{"compound": "GaN", "system": "(110) film, around 10 Å in thickness", "method": "HSE06@PBE", "IP [eV]": 6.62}